Simulation summary

compound & space group & theory & orientationally averaged linear TEC α at T = 300 K (GGA-PBEsol) [×10⁻⁶ K⁻¹] & average linear thermal expansion coefficient from 300 to 1000 K calculated with PBEsol [×10⁻⁶ K⁻¹] & GGA-PBEsol mean Grüneisen coefficient at 300 K \\
\hline
WTiLi$_2$O$_6$ & R3, rhombohedral & PBEsol, quasi-harmonic to first order & 13.6 & 15.6 & 1.48 \\